hybrid DFT (HSE06) predicts that MnIn$_{7}$V$_{8}$O$_{32}$ (space group P$\bar{1}$) has an E$_{form}$ of -2.1 eV/atom.

DFT (r2SCAN) gives Mg$_{2}$ZrO$_{4}$ (space group Pbam) an E$_{form}$ of -3.2 eV/atom.

PBE0 gives La4RuSi5O18 (space group P1) an E$_{form}$ of -3.0 eV/atom.

hybrid DFT (HSE06) predicts that Bi$_{3}$NbO$_{7}$ (space group C222$_{1}$) has an E$_{form}$ of -1.7 eV/atom.

DFT (r2SCAN) gives Nb15IrC8 (space group Cm) an E$_{form}$ of -0.5 eV/atom.

DFT (r2SCAN) predicts that ScRu2Si (space group Fm-3m) has an E$_{form}$ of -0.7 eV/atom.

DFT (r2SCAN) gives Hf$_{3}$TaC$_{4}$ (space group P4/mmm) an E$_{form}$ of -1.0 eV/atom.

r2SCAN+rVV10 gives Sr$_{3}$WN$_{4}$ (space group C2/c) an E$_{form}$ of -1.2 eV/atom.

DFT (r2SCAN) predicts that Ge$_{5}$Se$_{6}$ (space group C2/m) has an E$_{form}$ of -0.1 eV/atom.

hybrid DFT (HSE06) gives AgZnInSe$_{3}$ (space group C222$_{1}$) an E$_{form}$ of -0.6 eV/atom.

DFT (r2SCAN) gives LaNiGeN (space group P4/nmm) an E$_{form}$ of -1.0 eV/atom.

r2SCAN+rVV10 gives Cu2ZnSiSeS3 (space group Pc) an E$_{form}$ of -0.6 eV/atom.